DFT results

rearranged form of amorphous Si3N4 with NH2 and NH, then modified (added HF: 3.4 per nm²), recoil ejection of SiF(NH2) from the surface, kick along the outward normal to the group SiF(NH2) as a whole, which has 2 Si-N bonds to the surface and whose Si lies 2.02 Å below the highest atom, 1.16 nm² cell at 0 K by r²SCAN (remark: a learned potential made the glass) -> mean Si-N bond length between it and the substrate before the kick 1.70 angstrom, intra-group Si-F bond length in the unkicked structure 1.60 angstrom, intra-group Si-N bond length in the unkicked structure 1.69 angstrom, average intra-group N-H bond length before the kick 1.02 angstrom, pre-recoil total Bader charge of the fragment 1.53 e, q_Bader of the kicked Si (before the kick) 3.14 e